r²SCAN run on zinc-blende InP [F-43m] finished: calculated direct gap Eg,dir = 1.028 eV [experimental value: band gap 1.41 eV (zincblende, 0 K)]
r²SCAN run on stannite-type Cu2HgGeS4, Re atom occupying a Cu lattice site (ReCu), site fraction 1/8 (remark: doubtful: the moment doesn't fit the electron count, so bands are partly filled on this k-mesh) finished: M_tot per cell = 1.186 μB, largest local magnetic moment (spin contribution) = 0.476 μB